formula & symmetry & system & method & remark & net magnetization [μB/atom] \\
\hline
orthorhombic Nb$_{2}$O$_{8}$VW & Cmmm, No. 65 & - & AM05 & not the ground state & 0.18 \\
KMnCl3 & Pm-3m & - & PBEsol+U & - & 0.00 \\
Hf2ZrCo2Ga6 & Pmmn & - & GGA-PBE & - & 0.00 \\
rhombohedral Lu$_{2}$NiO$_{6}$V & R$\bar{3}$, No. 148 & in the La$_{2}$VNiO$_{6}$ lattice & GGA-PBEsol & doubtful & 0.10 \\
cubic Co$_{7}$W & Fm$\bar{3}$m, No. 225 & - & PBEsol+SOC & - & 0.96 \\
CeFe2Al3 & P6/mmm & - & r²SCAN & not the ground state; doubtful & 0.73 \\
tetragonal Cl$_{4}$Li$_{2}$Mn & I$\bar{4}$2m, No. 121 & biaxially strained by +2.4% in the (001) plane & GGA-PBEsol & - & 0.71 \\
cubic NiPt$_{7}$ & Fm$\bar{3}$m, No. 225 & -3% strain applied along the [111] axis & optB86b-vdW & - & 0.20 \\
AgTmS2 & R-3m & - & LDA (VWN) & - & 0.45 \\
tetragonal Mn$_{5}$SeTe$_{4}$ & I$\bar{4}$m2, No. 119 & collinear AFM, moments changing sign from one (110) plane to the next & HSE & - & 0.00 \\
tetragonal FeGa$_{2}$MnNi$_{4}$ & P4/mmm, No. 123 & +3% strain applied along the [001] axis & r²SCAN & - & 1.11 \\
La2YMn4Sn4 & Immm & - & HSE & not the ground state & 1.54 \\
tetragonal Ba$_{3}$Cl$_{2}$O$_{5}$Tb$_{2}$ & I4/mmm, No. 139 & biaxially strained by +2.4% in the (110) plane & HSEsol & - & 1.00 \\
tetragonal FeIr$_{2}$Zn & P4/mmm, No. 123 & - & PBEsol+SOC & not the ground state & 0.41 \\
MnPtNiSn & F-43m & at 4 GPa & GGA-PBEsol & - & 1.01 \\
cubic C$_{4}$H$_{12}$Br$_{4}$FeAs & F$\bar{4}$3m, No. 216 & - & LDA+U & - & 0.23 \\